At the mTASK level, Al2B2P3Sb (R3m) shows an electron effective mass m* of 0.34 mₑ.
At the r2SCAN level, ZrSnPtS₆ (P3m1) shows an electron effective mass m* of 0.59 mₑ.
At the TPSS level, Sc₂In₂GaN₅ (R3̄m) shows an electron effective mass m* of 0.19 mₑ.
According to LDA, MgCu₂SiSe₄ (I4̄2m) has an electron effective mass m* of 0.10 mₑ.
At the MS-PBEl level, Mg₄P₂O (I4/mmm) shows an electron effective mass m* of 0.32 mₑ.
According to PBEsol, Al3GaTiO8 (Cm) (remark: doubtful) has an electron effective mass m* of 1.97 mₑ.
At the LDA level, HfPb₂GeO₈ (Imm2) (remark: doubtful: the gap is so narrow that the bands may be inverted) shows an electron effective mass m* of 0.17 mₑ.
At the PBEsol level, Ca2LaBiO6 (C2/m) shows an electron effective mass m* of 0.56 mₑ.
At the WC level, PbZnSe₂ (Cm) shows an electron effective mass m* of 0.76 mₑ.
At the MS-B86bl level, KRbLaSbSe₄ (P2/m) (remark: doubtful) shows an electron effective mass m* of 0.31 mₑ.
At the HSE06 level, AuCdAlTe3 (Cm) shows an electron effective mass m* of 0.09 mₑ.
At the GLLB-SC level, TiGe₃C₄ (P3m1) shows an electron effective mass m* of 0.74 mₑ.
At the PBEsol level, CaCdF₄ (Pmmn) (m/n superlattice, m = 2, n = 2) shows an electron effective mass m* of 0.55 mₑ.
At the r2SCAN level, Cs₂KMoBr₄F₂ (I4/mmm) shows an electron effective mass m* of 0.99 mₑ.
At the PBEsol+U+D3 level, KAgSO4 (I-4) shows an electron effective mass m* of 0.62 mₑ.
At the r2SCAN+D3(BJ) level, BaGaNbO₅ (C2/c) shows an electron effective mass m* of 1.04 mₑ.
At the r2SCAN level, NaKH2 (R3m) (remark: doubtful) shows an electron effective mass m* of 0.50 mₑ.
At the PBEsol level, SrCaO₂ (P4/nmm) (m/n superlattice, m = 2, n = 2) (remark: doubtful) shows an electron effective mass m* of 0.51 mₑ.
According to LDA, Ga₅AlP₄As₂ (P3m1) has an electron effective mass m* of 0.22 mₑ.
According to TASK, Al₂GeTe (I4̄2d) (remark: doubtful) has an electron effective mass m* of 0.32 mₑ.
At the HISS level, Ga2Al2As3Sb (C2) shows an electron effective mass m* of 0.18 mₑ.
At the r2SCAN+D3(BJ)-ATM+SOC level, MgCd₃Hg₂Se₆ (P3m1) shows an electron effective mass m* of 0.06 mₑ.
At the PBEsol level, KRbPdH2 (Cmcm) shows an electron effective mass m* of 0.31 mₑ.
According to PBEsol, RbBeSb (P6̄m2) has an electron effective mass m* of 0.46 mₑ.